First-principles data

low-cristobalite SiO2(101) (single-silanol coverage: 4.9 nm⁻²), band of the O-H stretch of OH bonded to Ru (one mode per cell) at the reacting site after the step O-Ru(C5H5)(CO)2* + H2O → O-Ru(OH)(CO)2* + CpH (earlier: RuCpEt(CO)2 binds at O-H and loses Et as C2H6), 1.6 nm² cell / rev-vdW-DF2 (remark: the product may have lower forms) / mean bond length ⟨r⟩ of the stretching bonds: 0.971 angstrom
HfO2 in No. 29, (V_Hf–Si_Hf) defect complex, charge -4, C1 symmetry, local vibrational mode: the 3rd highest of 3, mostly of atoms other than the defect's Si / r2SCAN (remark: may lie within the host's longitudinal optical band) / fraction of the mode's kinetic energy on one O atom 1.66 Å from the defect Si atom: 0.43 / fraction of the mode's kinetic energy on one O atom 1.65 Å from the defect Si atom: 0.13 / mode KE fraction on one nearby O: 0.12 / mode kinetic energy fraction on the defect Si: 0.10 / fraction of the mode's kinetic energy on one O atom 1.58 Å from the defect Si atom: 0.05 / fraction of the mode's kinetic energy on one O atom 1.71 Å from the defect Si atom: 0.05